Simulation summary

adsorbate-free Ru (0001) facet, surface Ru atom (bonded to H and 9 Ru; level with the adsorbate-free surface's top heavy atom) beside reacted Ta(NMe2)5 (split into C8H24N4Ta (on Ru) and C2H6N (on Ru)), adsorbate coverage of 0.99 per nm² by r2SCAN on r2SCAN+rVV10 geometries (remark: other products may be lower) → ground-state q_Bader(Ru) -0.01 e, Bader charge of Ru with the core hole (hole charge included) -0.28 e
HfO2(-111) (monoclinic, clean surface), surface Hf atom (bonded to 6 O, and to O of the adsorbate; 0.9 Å below the adsorbate-free surface's top heavy atom; one of 3 alike) beside intact adsorbed Mo(CO)6, adsorbate coverage of 0.76 per nm² by r2SCAN ΔSCF on r2SCAN+rVV10 geometries (remark: its lab check passed, but had no case like this; less sure for a transition metal in a compound) → Hf 4f7/2 binding energy shift relative to the substrate peak 0.06 eV, initial-state Hf 4f7/2 chemical shift referenced to the substrate signal 0.03 eV, final-state contribution to the Hf 4f7/2 core-level shift relative to the substrate peak 0.03 eV
Mo, crystal structure from r2SCAN by LAK → average carrier speed at the Fermi level 9.59 ×10⁵ m/s
gaseous ScFCl2⁺, doublet, cation of: dichlorofluoroscandium by ωB97X-D3(BJ) → interatomic distance d(Sc-F) 1.764 Å, Sc(center)–Cl(ligand) distance 2.342 Å, θ(Cl–Sc–Cl) 69 degrees, Cl–Sc–F angle 120 degrees